Computed values

KLi2Bi (Pmmn) was studied in MACE-MPA-0+D3(BJ) (machine-learned potential), where its Voigt–Reuss–Hill shear modulus equals 12.24 GPa, its aggregate Young's modulus Y (VRH) equals 30.34 GPa, its maximum zone-centre vibrational frequency of the computational cell equals 393.9 1/cm, its Voigt-Reuss-Hill Poisson ratio ν_VRH equals 0.239, its longitudinal wave speed c_L in a polycrystal equals 2.997 km s⁻¹ and its polycrystalline transverse sound velocity equals 1.755 km s⁻¹.
Rh2CuAl (P4/mmm) was studied in HSEsol (remark: doubtful: differences from other cells or methods may come from unequal k-meshes, smearings or other settings), where its lowest zone-center optical phonon frequency (negative if imaginary) equals 105.1 1/cm.
Within r2SCAN meta-GGA, A15 Mo3Sn (Pm-3n) is found to have a formation enthalpy of 0.06 eV atom⁻¹.
Within DFT (PBEsol), InAcSe₂ (No. 166) is found to have a Debye temperature derived from elastic moduli of 170.8 K.
Within HISS, KAg3ZrSe4 (P-43m) (+1.6% uniaxial strain along [110], other dimensions held) is found to have a theoretical band gap of 2.42 eV.
Within HSE06 hybrid DFT, Sn₂PbBeTe₄ (No. 10) (remark: doubtful: it includes the strain energy of another functional's geometry) is found to have a formation enthalpy of -0.13 eV atom⁻¹.
Within HSE06 hybrid DFT, RbKO2 (C2/c) (+2.25% uniaxial strain along [001], other dimensions held) is found to have a lowest zone-center optical phonon frequency (negative if imaginary) of 60.39 1/cm.
AgTi₂ (No. 139) was studied in HSE06 hybrid DFT, where its lowest zone-center optical phonon frequency (negative if imaginary) equals 127.5 1/cm.
Within DFT (PBEsol), VTi₂GeSi₅ (No. 5) is found to have a Debye temperature derived from elastic moduli of 720.9 K.
LaCeIr2Ga6 (Amm2) (+1% biaxial strain in the (001) plane) was studied in MACE-MPA-0 (machine-learned potential), where its mean atomic volume equals 20.1 Å^3/atom.
SnAuPdZr (No. 216) was studied in vdW-DF3-opt1, where its density of states N(E) averaged over approximately E_F ± 0.2 eV equals 0.409 states/eV per atom and its mean carrier speed at the Fermi energy equals 6.127 10⁵ m/s.
TiZrN₂ (No. 166) was studied in r2SCAN meta-GGA, where its density of states N(E) averaged over approximately E_F ± 0.2 eV equals 0.393 states/eV per atom, its mean carrier speed at the Fermi energy equals 6.736 10⁵ m/s, its directionally averaged bare plasma frequency equals 7.429 eV, its unscreened plasma energy in the basal plane equals 7.322 eV, its unscreened plasma frequency along c equals 7.637 eV and its directionally averaged resistivity–mean free path product equals 7.052 10⁻¹⁶ Ω m².
Ag2RhCu (P4mm) was studied in optB88-vdW, where its density of states N(E) averaged over approximately E_F ± 0.2 eV equals 1.029 states/eV per atom, its mean carrier speed at the Fermi energy equals 3.137 10⁵ m/s and its maximum local spin moment equals 0.000 μB.
Within BEEF-vdW, Ga₃BP₄ (No. 160) (+2% strain along [0001], no Poisson relaxation) is found to have an E_strained − E_unstrained of 4.655 meV/atom and a σ_uniaxial (tensile > 0) of 3.922 GPa.
Within Stillinger-Weber (force field), Hg₂Cd₄S₃Te₂Se (No. 8) is found to have a K_0 of 54 GPa.
SnNiZr₄ (No. 97) was studied in DFT (PBEsol), where its K_0 equals 121 GPa.
SnHgCu₂S₄ (No. 121) (+1.5% equibiaxial strain in (001), other strain components zero) was studied in DFT (PBEsol), where its lowest zone-center optical phonon frequency (negative if imaginary) equals 47.18 1/cm.
Within r2SCAN meta-GGA, CrTa (No. 221) is found to have an elastic constant C44 of 34.85 GPa, a Voigt-Reuss-Hill Poisson ratio ν_VRH of 0.391, a longitudinal wave speed c_L in a polycrystal of 4.832 km s⁻¹, a polycrystalline transverse sound velocity of 2.046 km s⁻¹ and a Debye temperature derived from elastic moduli of 281.5 K.
Mg₂BN₂I (No. 15) was studied in DFT (PBEsol) (remark: without LO-TO splitting), where its top zone-centre optical mode equals 1696 1/cm.
SnSi₂C (No. 160) was studied in r2SCAN meta-GGA, where its mean atomic volume equals 18.0 Å^3/atom.
Rb₂H₄SeSI₂ (No. 25) was studied in DFT (PBEsol), where its orientationally averaged effective hole mass (harmonic average) equals 0.798 m_e, its maximum zone-centre vibrational frequency of the computational cell equals 2357 1/cm and its enthalpy of mixing ΔH_mix from the Pmma end members RbH₂SeI and RbH₂SI equals 0.128 meV/atom.
Within PBEsol+DMFT, NiFe₂Mn (No. 139) (+1% (001) biaxial strain) is found to have a largest long-lived d-shell local moment in the paramagnetic state of 1.630 μB, a max. instantaneous d moment of 2.574 μB and a m*/m_band of 2.952.
TiHfGe₄ (No. 38) (+2.4% equibiaxial strain in (001), other strain components zero) was studied in HSE06 hybrid DFT, where its density of states N(E) averaged over approximately E_F ± 0.2 eV equals 0.256 states/eV per atom, its E_strained − E_unstrained equals 17.92 meV/atom and its mean biaxial stress (tension positive) equals 6.663 GPa.
Within LAK, SnAgPdHf (No. 216) (keeping the HfPdAgAl lattice) is found to have a density of states N(E) averaged over approximately E_F ± 0.2 eV of 0.311 states/eV per atom and a mean carrier speed at the Fermi energy of 7.558 10⁵ m/s.